DFT results

ScPb2NbO6 (space group Amm2, #38) was studied in r²SCAN, where its cell parameter a equals 8.063 Å, its b-axis lattice constant equals 5.841 Å, its unit-cell edge length c equals 5.947 Å, its ρ_calc equals 7.688 g/cm^3 and its mean nearest-neighbour distance equals 2.033 Å.
Within HSE06, ordered MgSe0.125Te0.875 (space group Pmm2, #25) (under uniaxial strain of +4.5% in the [010] direction) is found to have a cell parameter a of 4.533 Å, a b-axis lattice constant of 9.469 Å, a unit-cell edge length c of 12.35 Å, a ρ_calc of 3.655 g/cm^3, a mean nearest-neighbour distance of 2.754 Å and a minimum first-shell coordination distance d_min of Se of 2.637 Å.
Ta2Nb2Ru5Co (space group Cm, #8) (Cm-ordered, unlike-pair fraction 60%) was studied in r²SCAN, where its cell parameter a equals 14.22 Å, its b-axis lattice constant equals 4.205 Å, its unit-cell edge length c equals 5.359 Å, its ρ_calc equals 12.29 g/cm^3 and its mean nearest-neighbour distance equals 2.604 Å.
Within r²SCAN, Cr3Pt7 (space group C2/m, #12) is found to have a cell parameter a of 14.09 Å, a b-axis lattice constant of 3.917 Å, a unit-cell edge length c of 5.480 Å, a ρ_calc of 17.08 g/cm^3, a mean nearest-neighbour distance of 2.687 Å and a cell angle beta (conventional cell) of 101.9 °.
CaSnC2O6 (space group R-3, #148) was studied in HSE06, where its cell parameter a equals 5.110 Å, its unit-cell edge length c equals 17.71 Å, its ρ_calc equals 3.468 g/cm^3, its mean nearest-neighbour distance equals 1.518 Å, its minimum first-shell coordination distance d_min of O equals 1.286 Å and its distance from oxygen to the furthest atom in its first coordination sphere equals 1.286 Å.
Within HSE06+D3, CO2 (space group P42/mnm, #136) (remark: doubtful: two programs disagree under rVV10) is found to have a cell parameter a of 4.347 Å.
Within PBEsol, LuYO4 (space group Cm, #8) is found to have a cell parameter a of 6.761 Å, a b-axis lattice constant of 3.635 Å, a unit-cell edge length c of 6.055 Å, a ρ_calc of 7.356 g/cm^3, a mean nearest-neighbour distance of 1.969 Å and a cell angle beta (conventional cell) of 95.88 °.
Within r²SCAN, Ba5BiPO2 (space group Cm) (remark: doubtful: two programs disagree under PBEsol) is found to have a cell parameter a of 14.29 Å and a mean nearest-neighbour distance of 2.712 Å.
Ge7Si2C (space group R3m, #160) was studied in r²SCAN, where its cell parameter a equals 3.833 Å, its unit-cell edge length c equals 47.17 Å, its ρ_calc equals 4.785 g/cm^3, its mean nearest-neighbour distance equals 2.296 Å, its minimum first-shell coordination distance d_min of Ge equals 2.003 Å and its distance from germanium to the furthest atom in its first coordination sphere equals 2.438 Å.
BiN2F5 (space group Immm) was studied in HSE06+D3, where its cell parameter a equals 4.272 Å, its b-axis lattice constant equals 7.634 Å, its unit-cell edge length c equals 9.023 Å, its ρ_calc equals 3.747 g/cm^3, its mean nearest-neighbour distance equals 1.765 Å and its minimum first-shell coordination distance d_min of Bi equals 1.957 Å.
Sc3PdNi2 (space group P4/mmm, #123) was studied in r²SCAN, where its cell parameter a equals 3.184 Å, its unit-cell edge length c equals 9.670 Å, its ρ_calc equals 6.074 g/cm^3 and its mean nearest-neighbour distance equals 2.747 Å.
Within r²SCAN, ZrPd7 (space group Fm-3m, #225) (pressurized to 3 GPa) is found to have a cell parameter a of 7.879 Å, a ρ_calc of 11.35 g/cm^3, a mean nearest-neighbour distance of 2.786 Å and a mean distance between the zirconium site and the 12 closest atoms of 2.786 Å.